compound  space group  theory  ionisation energy [eV]
(11-20)-oriented GaAl2Si2As3 surface  P6_3mc, #186  r²SCAN+rVV10  5.24